Simulation summary

formula & space group & method & remark & transverse speed of sound in a polycrystal [km/s] & elastic Debye temperature [K] \\
\hline
rhombohedral Rh4SbAs3Se4 & #146 & SevenNet-l3i5+D3(BJ) (machine-learned potential) & - & 2.344 & 299.2 \\
orthorhombic Ni2Ir2W3Mo & #42 & MACE-MPA-0 (machine-learned potential) & - & 2.704 & 372.3 \\
tetragonal Cu2Pt5Pd & #139 & EAM (force field) & - & 2.008 & 280.4 \\
triclinic TlAgNa2Br3Cl3 & #1 & PBEsol & - & 1.097 & 123.6 \\
monoclinic ZnHg2CdS4 & #8 & PBEsol & - & 1.772 & 207.4 \\
monoclinic CoAuNa2O4 & #8 & PBEsol & doubtful: it relaxed to a cell whose proportions differ from the given one's by over 8% & 1.842 & 255.1 \\
TaNb3Au & Cm & MACE-MPA-0 (machine-learned potential) & - & 2.071 & 264.6 \\
monoclinic Pt3CoCa2 & #12 & r2SCAN & - & 2.256 & 286.4 \\
CuAgGeSeTe2 & P21 & PBEsol & - & 1.720 & 193.6 \\
monoclinic IrSbP & #14 & PBEsol & - & 3.156 & 395.1 \\
Rb2NaLi3H6 & C2 & PBEsol & - & 2.257 & 310.1 \\
Rb2AuInBr4 & P2/m & PBEsol & - & 0.942 & 94.14 \\
monoclinic TlPS2Se2 & #5 & PBEsol & - & 1.439 & 160.8 \\
orthorhombic AlB4N3P2 & #44 & PBEsol & - & 6.221 & 980.6 \\
Ca4Mg2BiAsSb2 & Pm & HSE06 & - & 2.376 & 255.6 \\
tetragonal AlFe2MoN & #123 & PBEsol & - & 4.093 & 600.6 \\
orthorhombic AlGaPSb & #26 & PBEsol & - & 2.922 & 334.4 \\
monoclinic PdKRbBrCl3 & #6 & PBEsol & - & 1.539 & 161.8 \\
orthorhombic Ni3MoNb2Ti6 & #65 & PET-OMat-S (machine-learned potential) & - & 1.855 & 252.7 \\
GaBAsSb & I212121 & PET-OMat-S+D3(BJ) (machine-learned potential) & - & 2.985 & 361.9 \\
orthorhombic AlGaAsN & #26 & PBEsol & - & 3.486 & 459.9 \\
Ti6Al2InN3 & C2/m & SevenNet-0 (machine-learned potential) & - & 3.244 & 452.8 \\
monoclinic Au4CaSr3P4 & #12 & PBEsol & - & 2.257 & 267.3 \\
monoclinic InKCs2Br3Cl & #6 & PBEsol & - & 1.306 & 128.2 \\
orthorhombic InNa4I5 & #71 & PBEsol & - & 1.415 & 144.5 \\
CuHg2GaTe2SeS & P1 & PET-OMat-S (machine-learned potential) & - & 1.640 & 179.6 \\
monoclinic Zn2HgCdTe3Se & #8 & PBE0 & - & 1.780 & 190.0 \\
Mg2CdZnTe4 & Amm2 & PBEsol & - & 1.729 & 181.8 \\
rhombohedral GeSi4C5 & #160 & PBEsol & - & 6.830 & 1018 \\
monoclinic PtNbTa3 & #8 & PET-OMat-S (machine-learned potential) & - & 1.954 & 251.9 \\
monoclinic SrBa3Ra2Se6 & #8 & PET-MAD-S 1.6 (machine-learned potential) & - & 2.087 & 207.4 \\
Li2Ga2SSe3 & C2 & r2SCAN & - & 2.304 & 271.2 \\